Calculated properties

Task: estimate the r2SCAN+U result for VYF₇ in P2₁/c, no. 14 (T = 300 K).
Answer: frequency below which heat is carried (50%) 52 cm-1 and frequency below which heat is carried (90%) 322 cm-1

Q: What does r2SCAN+rVV10 give for LaBiSe3 in P21/m (at 300 K)?
A: The frequency below which heat is carried (50%) is 32 cm-1 and the frequency below which heat is carried (90%) is 114 cm-1.